DFT results

With r2SCAN, we obtain for ZrTi2Bi [P4_2/mmc, no. 131] a mean atomic volume of 20.4 Å3/atom. Calculations on RbCuBr2 [Cmcm, no. 63] with r2SCAN+rVV10 yield a mean atomic volume of 29.2 Å3/atom. With r2SCAN+rVV10, we obtain for La10C4I15 [P-1, no. 2] a mean atomic volume of 35.6 Å3/atom. With r2SCAN+rVV10, we obtain for SrSn2O3 [P2_1/c, no. 14] a mean atomic volume of 19.8 Å3/atom. Calculations on Ac3GeSe2 [Immm, no. 71] with r2SCAN yield a mean atomic volume of 33.0 Å3/atom. Calculations on HfTaC2 [R-3m, no. 166] with r2SCAN yield a mean atomic volume of 11.8 Å3/atom. Calculations on Ca3SnTe4 [P4/mmm] with HSE06 yield a mean atomic volume of 32.5 Å3/atom. With r2SCAN+rVV10, we obtain for Ag2HgGeTeS3 [Cm, no. 8] a mean atomic volume of 24.4 Å3/atom. With vdW-DF-cx, we obtain for LaPd3H6 [R3, no. 146] a mean atomic volume of 9.8 Å3/atom. With r2SCAN, we obtain for Sr4SbAsO [P4/nmm, no. 129] a mean atomic volume of 29.2 Å3/atom. With r2SCAN+U, we obtain for GaVO4 [Cmcm, no. 63] a mean atomic volume of 11.5 Å3/atom. Calculations on BaCuGa [P6_3/mmc, no. 194] with rev-vdW-DF2 yield a mean atomic volume of 26.4 Å3/atom.